First-principles data

zeta′-Au₅Sn by PBEsol with spin–orbit coupling → temperature coefficient of resistance (TCR) at 300 K 0.34 % per K, resistivity ρ at T = 77 K 3.8 μΩ cm, ρ_wire (8 nm, 300 K, best of three axes) 28 μΩ cm, electronic mean free path λ at T = 300 K weighted by contribution to the current 8.5 nm, Drude scattering time τ at 300 K 8.4 fs, κe (Wiedemann–Franz, 300 K) 44 W/(m K)
Pt2RhSn in P4/mmm by r²SCAN → temperature coefficient of resistance (TCR) at 300 K 0.35 % per K, resistivity ρ at T = 77 K 8.7 μΩ cm, ρ_wire (8 nm, 300 K, best of three axes) 50 μΩ cm, electronic mean free path λ at T = 300 K weighted by contribution to the current 3.6 nm, Drude scattering time τ at 300 K 9.7 fs, κe (Wiedemann–Franz, 300 K) 16 W/(m K)
Ir2 Ni1 in Immm by r²SCAN → temperature coefficient of resistance (TCR) at 300 K 0.36 % per K, resistivity ρ at T = 77 K 1.6 μΩ cm, ρ_wire (8 nm, 300 K, best of three axes) 15 μΩ cm, electronic mean free path λ at T = 300 K weighted by contribution to the current 5.9 nm, Drude scattering time τ at 300 K 11 fs, κe (Wiedemann–Franz, 300 K) 67 W/(m K)
ThRhSn in P-62m by PBEsol with spin–orbit coupling → temperature coefficient of resistance (TCR) at 300 K 0.34 % per K, resistivity ρ at T = 77 K 9.4 μΩ cm, ρ_wire (8 nm, 300 K, best of three axes) 47 μΩ cm, electronic mean free path λ at T = 300 K weighted by contribution to the current 12 nm, Drude scattering time τ at 300 K 25 fs, κe (Wiedemann–Franz, 300 K) 16 W/(m K)
Mg6 Sr1 Zn6 in Immm by r²SCAN → temperature coefficient of resistance (TCR) at 300 K 0.36 % per K, resistivity ρ at T = 77 K 2.3 μΩ cm, ρ_wire (8 nm, 300 K, best of three axes) 19 μΩ cm, electronic mean free path λ at T = 300 K weighted by contribution to the current 11 nm, Drude scattering time τ at 300 K 13 fs, κe (Wiedemann–Franz, 300 K) 55 W/(m K)
Ca2 Ge1 Pd3 in R-3m by r²SCAN → temperature coefficient of resistance (TCR) at 300 K 0.35 % per K, resistivity ρ at T = 77 K 2.4 μΩ cm, ρ_wire (8 nm, 300 K, best of three axes) 22 μΩ cm, electronic mean free path λ at T = 300 K weighted by contribution to the current 16 nm, Drude scattering time τ at 300 K 21 fs, κe (Wiedemann–Franz, 300 K) 55 W/(m K)
Au5 Ca1 Mg1 in I-4m2 by PBEsol with spin–orbit coupling → temperature coefficient of resistance (TCR) at 300 K 0.34 % per K, resistivity ρ at T = 77 K 3.8 μΩ cm, ρ_wire (8 nm, 300 K, best of three axes) 33 μΩ cm, electronic mean free path λ at T = 300 K weighted by contribution to the current 10 nm, Drude scattering time τ at 300 K 13 fs, κe (Wiedemann–Franz, 300 K) 41 W/(m K)
La3 N6 Ta2 in I4/mmm by r²SCAN → temperature coefficient of resistance (TCR) at 300 K 0.42 % per K, resistivity ρ at T = 77 K 5.7 μΩ cm, ρ_wire (8 nm, 300 K, best of three axes) 50 μΩ cm, electronic mean free path λ at T = 300 K weighted by contribution to the current 7.8 nm, Drude scattering time τ at 300 K 12 fs, κe (Wiedemann–Franz, 300 K) 14 W/(m K)
Al1 Hf3 N1 in Cmcm by PBEsol with spin–orbit coupling → temperature coefficient of resistance (TCR) at 300 K 0.38 % per K, resistivity ρ at T = 77 K 4.5 μΩ cm, ρ_wire (8 nm, 300 K, best of three axes) 20 μΩ cm, electronic mean free path λ at T = 300 K weighted by contribution to the current 5.5 nm, Drude scattering time τ at 300 K 12 fs, κe (Wiedemann–Franz, 300 K) 25 W/(m K)
As1 S1 Sc2 in R-3m by r²SCAN → temperature coefficient of resistance (TCR) at 300 K 0.38 % per K, resistivity ρ at T = 77 K 2.0 μΩ cm, ρ_wire (8 nm, 300 K, best of three axes) 37 μΩ cm, electronic mean free path λ at T = 300 K weighted by contribution to the current 7.9 nm, Drude scattering time τ at 300 K 11 fs, κe (Wiedemann–Franz, 300 K) 39 W/(m K)
Ir1 La1 Rh1 in Imma by PBEsol with spin–orbit coupling → temperature coefficient of resistance (TCR) at 300 K 0.35 % per K, resistivity ρ at T = 77 K 13 μΩ cm, ρ_wire (8 nm, 300 K, best of three axes) 87 μΩ cm, electronic mean free path λ at T = 300 K weighted by contribution to the current 4.3 nm, Drude scattering time τ at 300 K 12 fs, κe (Wiedemann–Franz, 300 K) 11 W/(m K)
Ba2 Ir1 O3 in Immm by PBEsol with spin–orbit coupling → temperature coefficient of resistance (TCR) at 300 K 0.41 % per K, resistivity ρ at T = 77 K 2.1 μΩ cm, ρ_wire (8 nm, 300 K, best of three axes) 6.8 μΩ cm, electronic mean free path λ at T = 300 K weighted by contribution to the current 18 nm, Drude scattering time τ at 300 K 37 fs, κe (Wiedemann–Franz, 300 K) 46 W/(m K)
Ca1 In2 Pt1 in Cmcm by r²SCAN → temperature coefficient of resistance (TCR) at 300 K 0.35 % per K, resistivity ρ at T = 77 K 2.9 μΩ cm, ρ_wire (8 nm, 300 K, best of three axes) 24 μΩ cm, electronic mean free path λ at T = 300 K weighted by contribution to the current 11 nm, Drude scattering time τ at 300 K 14 fs, κe (Wiedemann–Franz, 300 K) 50 W/(m K)
ZrOs in Pm-3m by r²SCAN → temperature coefficient of resistance (TCR) at 300 K 0.37 % per K, resistivity ρ at T = 77 K 0.54 μΩ cm, ρ_wire (8 nm, 300 K, best of three axes) 25 μΩ cm, electronic mean free path λ at T = 300 K weighted by contribution to the current 58 nm, Drude scattering time τ at 300 K 51 fs, κe (Wiedemann–Franz, 300 K) 180 W/(m K)
MoRh2Zn in P4/mmm by r²SCAN → temperature coefficient of resistance (TCR) at 300 K 0.36 % per K, resistivity ρ at T = 77 K 1.8 μΩ cm, ρ_wire (8 nm, 300 K, best of three axes) 19 μΩ cm, electronic mean free path λ at T = 300 K weighted by contribution to the current 8.1 nm, Drude scattering time τ at 300 K 9.7 fs, κe (Wiedemann–Franz, 300 K) 62 W/(m K)
B1 cadmium telluride by PBEsol with spin–orbit coupling → temperature coefficient of resistance (TCR) at 300 K 0.34 % per K, resistivity ρ at T = 77 K 22 μΩ cm, ρ_wire (8 nm, 300 K, best of three axes) 110 μΩ cm, electronic mean free path λ at T = 300 K weighted by contribution to the current 2.3 nm, Drude scattering time τ at 300 K 3.0 fs, κe (Wiedemann–Franz, 300 K) 7.7 W/(m K)
Pt7 Sb1 in Fm-3m by PBEsol with spin–orbit coupling → temperature coefficient of resistance (TCR) at 300 K 0.34 % per K, resistivity ρ at T = 77 K 11 μΩ cm, ρ_wire (8 nm, 300 K, best of three axes) 65 μΩ cm, electronic mean free path λ at T = 300 K weighted by contribution to the current 3.2 nm, Drude scattering time τ at 300 K 9.1 fs, κe (Wiedemann–Franz, 300 K) 14 W/(m K)
Ge2 Ni1 Tb1 in Cmcm by r²SCAN → temperature coefficient of resistance (TCR) at 300 K 0.36 % per K, resistivity ρ at T = 77 K 4.5 μΩ cm, ρ_wire (8 nm, 300 K, best of three axes) 36 μΩ cm, electronic mean free path λ at T = 300 K weighted by contribution to the current 6.2 nm, Drude scattering time τ at 300 K 9.0 fs, κe (Wiedemann–Franz, 300 K) 29 W/(m K)
Nb2 Sn1 Ta1 in P4₂/mmc by PBEsol with spin–orbit coupling → temperature coefficient of resistance (TCR) at 300 K 0.35 % per K, resistivity ρ at T = 77 K 26 μΩ cm, ρ_wire (8 nm, 300 K, best of three axes) 140 μΩ cm, electronic mean free path λ at T = 300 K weighted by contribution to the current 1.1 nm, Drude scattering time τ at 300 K 3.3 fs, κe (Wiedemann–Franz, 300 K) 5.2 W/(m K)
Ge2 Ir2 Sm1 in P4/nmm by r²SCAN → temperature coefficient of resistance (TCR) at 300 K 0.35 % per K, resistivity ρ at T = 77 K 10 μΩ cm, ρ_wire (8 nm, 300 K, best of three axes) 49 μΩ cm, electronic mean free path λ at T = 300 K weighted by contribution to the current 3.5 nm, Drude scattering time τ at 300 K 6.2 fs, κe (Wiedemann–Franz, 300 K) 15 W/(m K)
As1 Na1 Te2 Zr2 in R-3m by PBEsol with spin–orbit coupling → temperature coefficient of resistance (TCR) at 300 K 0.35 % per K, resistivity ρ at T = 77 K 16 μΩ cm, ρ_wire (8 nm, 300 K, best of three axes) 79 μΩ cm, electronic mean free path λ at T = 300 K weighted by contribution to the current 4.3 nm, Drude scattering time τ at 300 K 7.3 fs, κe (Wiedemann–Franz, 300 K) 8.9 W/(m K)
Ca2 La1 Rh1 in Cmcm by r²SCAN → temperature coefficient of resistance (TCR) at 300 K 0.34 % per K, resistivity ρ at T = 77 K 13 μΩ cm, ρ_wire (8 nm, 300 K, best of three axes) 98 μΩ cm, electronic mean free path λ at T = 300 K weighted by contribution to the current 8.3 nm, Drude scattering time τ at 300 K 26 fs, κe (Wiedemann–Franz, 300 K) 12 W/(m K)
TaGe in P213 by PBEsol with spin–orbit coupling → temperature coefficient of resistance (TCR) at 300 K 0.36 % per K, resistivity ρ at T = 77 K 3.7 μΩ cm, ρ_wire (8 nm, 300 K, best of three axes) 46 μΩ cm, electronic mean free path λ at T = 300 K weighted by contribution to the current 8.1 nm, Drude scattering time τ at 300 K 13 fs, κe (Wiedemann–Franz, 300 K) 33 W/(m K)
Al3 Cu2 in P-3m1 by r²SCAN → temperature coefficient of resistance (TCR) at 300 K 0.39 % per K, resistivity ρ at T = 77 K 0.79 μΩ cm, ρ_wire (8 nm, 300 K, best of three axes) 24 μΩ cm, electronic mean free path λ at T = 300 K weighted by contribution to the current 22 nm, Drude scattering time τ at 300 K 19 fs, κe (Wiedemann–Franz, 300 K) 110 W/(m K)